{"formula": "amorphous Ta2O5 with 4.7 OH per nm²", "case": "reaction C4H12NOSi* + H2 → C4H13NOSi + H* at a full inhibitor layer of bis(dimethylamino)dimethylsilane (bound by SiMe2(NMe2)2 + H* → SiC4H12N* + C2H7N; 3.1 per nm²), 1.27 nm² cell", "xc": "r²SCAN+rVV10", "remark": "one patch of a glass that a learned potential made; the slab has a lower form", "length of the new H-Ta bond in the product [Å]": 1.95}